Simulation summary

Bi$_{2}$Cu$_{2}$ScO$_{4}$Se$_{2}$ (I4/mmm, no. 139) / r2SCAN+rVV10 (remark: metallic, and in good metals electrons carry most of the heat) / Pugh ratio (K/G) 1.83 / longitudinal acoustic velocity 4.28 km/s / speed of sound (transverse waves) 2.41 km/s / average sound velocity 2.68 km/s / Debye temperature 317 K / minimum lattice thermal conductivity κ$_{min}$ 0.80 W/m·K